First-principles data

According to r2SCAN meta-GGA, substitutional Br in Mo (Im3̄m) has a relaxation volume (216-site supercell) of 1.6 Å³, a distance from the defect atom to the nearest Mo atom of 2.75 Å and a Bader charge of the Br defect atom of -0.71 e.

According to r2SCAN+rVV10, perovskite-type BaTiO₃ with 2 Al on the Ti sublattice and 1 vacancy on the O sublattice per 8 formula units (most stable configuration found, fully relaxed, P4mm symmetry, pseudocubic a ≤ b ≤ c) (remark: not checked against measurements) has a lattice constant a of 3.925 Å, a lattice constant b of 3.925 Å, a lattice constant c of 4.089 Å, a volume per formula unit of 63.01 Å³ and a mean bond angle at the anions that join octahedra of 173.0 degrees.

According to PBE0-D3(BJ)/SMD//B3LYP-D4, the aqueous wet-etch step in which two HF together break the Mo-O bond of the MoO₃ model MoO₂(OH)-OMoO₂OH (3 additional explicit water molecules, 1 M preassociated etchant, incoming ligand binds to the metal first) (remark: this method missed its lab check; the change with temperature is unreliable; the metal has fewer neighbors than in many solids, so may react far more easily than its film; the metal may hold too few waters; ωB97M-V's barriers on metals are below measured ones; forms with a further bridge, which can be much lower, were left out) has a log10 of the Eyring rate per bond in s⁻¹ (80 °C, 1 mol/L of preassociated etchant) of 6.9.

At the r2SCAN ΔSCF level, Au incorporated on the Al sublattice in α-Al₂O₃ (R3̄c) (charge +2, atom: Au with 6 O at 1.98 to 2.00 Å, part of the defect) (remark: such values missed their lab check, which had only other elements; the frozen core may make Au's shifts too large) shows a core-level Au 4f binding-energy shift (relative to Au on Al's site at charge -2) of 7.97 eV, an initial-state part of the Au 4f shift (relative to Au on Al's site at charge -2) of 9.83 eV and a final-state (screening) part of the Au 4f shift (relative to Au on Al's site at charge -2) of -1.86 eV.

According to transition-state theory on optB88-vdW//r2SCAN+rVV10, the reaction [C2H3O2]* + Hf(MeCp)2Me(OMe) → Me* + [C2H3O2]Hf(MeCp)2(OMe)* (Hf(MeCp)2Me(OMe) = methoxo(methyl)bis(methylcyclopentadienyl)hafnium) at a full inhibitor layer of acetic acid (bound by AcOH → C2H3O2* + ½ H2; 6.7 per nm²) on pristine Cu(111) (surface cell area 1.48 nm², p = 10 Pa) (remark: not checked against measurements; a higher saddle may lie on the way; a product has no bond to the surface, and might desorb; an unconfirmed saddle; with estimated vibrations) has a log10 of the net rate per site in s⁻¹, ignoring competing reactions (150 °C) of -24.0, a log10 of the net rate per site in s⁻¹, ignoring competing reactions (250 °C) of -20.1 and a log10 of the net rate per site in s⁻¹, ignoring competing reactions (350 °C) of -17.4.

At the HSE06 hybrid DFT level, substitutional N at the Se site in a freestanding 2H-WSe₂ monolayer under a tensile biaxial strain of 2% (remark: such values missed their lab check) shows a transition level above valence band (+1/0) of -0.06 eV, a transition level below conduction band (+1/0) of 1.85 eV, a transition level relative to the vacuum level (+1/0) of -5.62 eV, a transition level above valence band (0/-1) of 0.90 eV, a transition level below conduction band (0/-1) of 0.89 eV and a transition level relative to the vacuum level (0/-1) of -4.66 eV.

At the rev-vdW-DF2 level, the decomposition of surface-bound CH₂C(O)CHC(C)O to surface-bound CH₂C(O)CHCC and oxygen adatom on Co(0001) shows a C-O distance in the transition state (breaking bond) of 1.89 Å, a magnitude of the transition state's imaginary frequency (rigid slab) of 430 cm-1, a net Bader charge on the adsorbate in the transition state of -2.03 e and a zero-point correction to the forward barrier of -0.08 eV.

According to r2SCAN+rVV10, the reaction GeH3* + H* → GeH2* + H2(g) (elimination from an adsorbed fragment; the group's H leaves with the other site's H) at the two atoms of one dimer (Ge-GeH3 and Ge-H) on Ge(001)-(2×1) with all other surface sites capped by H (periodic surface cell, 2.56 nm²) (remark: not checked against measurements) has a reaction energy (to the separated products, at the best site found) of 1.09 eV.

At the CCSD(T)//ωB97X-D3(BJ) level, the gas-phase dissociative ionization e⁻ + Si(iBu)F2 → Si(iBu)F⁺ + F + 2 e⁻ (remark: not checked against measurements) shows a thermochemical threshold energy at 0 K of 13.46 eV.

At the r2SCAN meta-GGA level, a Si vacancy with added 2 H near the interface of SiO2 on 4H-SiC(11-20) (d = 2.3 Å into 4H-SiC from interface 1) (remark: one site in one model; shallow levels aren't counted; a broken-symmetry spin state) shows a stable charge with the Fermi level at the VBM of 4H-SiC of 0.00 e and a stable charge with the Fermi level at the CBM of 4H-SiC of -2 e.

At the r2SCAN+rVV10 level, a free-standing (011) film of 10 cation layers cut from polar orthorhombic (Pca21) HfO2 (polar axis c, bare) (remark: not checked against measurements; it may have no barrier to the lower form; only metastable; the k-mesh can miss a band edge) shows an ionisation energy (polarization's positive face) of 3.39 eV, an ionisation energy (polarization's negative face) of 6.32 eV, an electron affinity (polarization's positive face) of 1.74 eV, an electron affinity (polarization's negative face) of 4.67 eV and a calculated band gap (counting any surface states) of 1.6 eV.

At the HSE06 on r2SCAN geometries level, a Zn atom (bonded to 4 O; 2.48 Å from the defect) at an O vacancy holding two H (charge +2; as one H on metal and a hydroxyl; the missing O was bonded to 2 Ga and 2 Zn; nearest metals Ga at 1.8 Å, Zn at 2.2 Å, Ga at 2.3 Å, Zn at 2.5 Å and Ga at 3.2 Å) in Ga-Zn-O in the amorphous phase (Ga:Zn at. ratio 5:1) (remark: such values missed their lab check; a learned potential made the glass) shows a quadrupole coupling C_Q of ⁶⁷Zn of -17.3 MHz.